Computed values

SevenNet-l3i5 (machine-learned potential) gives Sr₄CaCdPNBi₂ (P4mm) (remark: doubtful: the cell and its end members may not have kept one structure) an energy of mixing ΔE_mix (reference states: Sr₄CaCdN₂Bi₂ and Sr₄CaCdP₂Bi₂, both in space group P4/mmm) of 8.414 meV atom⁻¹.